r2SCAN gives SmCH (space group C2/m) a real part of the dielectric function at 633 nm of -3.1 and an Im(ε) at 633 nm of 9.8.
r2SCAN gives GaAu<sub>3</sub>Ca (space group Pa-3) a real part of the dielectric function at 633 nm of -13 and an Im(ε) at 633 nm of 23.
r2SCAN gives SnBa<sub>3</sub>Sb<sub>2</sub>O<sub>9</sub> (space group P-3m1) a real part of the dielectric function at 633 nm of 0.53 and an Im(ε) at 633 nm of 1.5.
r2SCAN gives beta-V<sub>3</sub>S a real part of the dielectric function at 633 nm of 1.5 and an Im(ε) at 633 nm of 30.
r2SCAN gives Pt3Au5 (space group Cmmm) a real part of the dielectric function at 633 nm of -8.8 and an Im(ε) at 633 nm of 17.
r2SCAN predicts that Ta<sub>3</sub>SbS<sub>8</sub> (space group P6<sub>3</sub>mc) has a real part of the dielectric function at 633 nm of 6.2 and an Im(ε) at 633 nm of 12.
r2SCAN predicts that Sc<sub>4</sub>SeS<sub>3</sub> (space group Pm-3m) has a real part of the dielectric function at 633 nm of -5.4 and an Im(ε) at 633 nm of 2.4.
r2SCAN gives GaCo<sub>4</sub> (space group I4/m) a real part of the dielectric function at 633 nm of -9.2 and an Im(ε) at 633 nm of 18.